Cs2Na2OAt2 (space group I4/mmm, No. 139) | r2SCAN+D3(BJ) | softest optical mode frequency at q = 0 (negative if unstable) -65.00 1/cm | average high-frequency dielectric constant 3.442 | orientationally averaged refractive index in the long-wavelength limit 1.855
Pt3Ni2Cu (space group P4/mmm) | DFT-LDA | N(E) within ~0.2 eV of EF 1.456 states/eV per atom | spin polarization near the Fermi level -16.48 % | highest spin moment of any atom 0.474 Bohr magnetons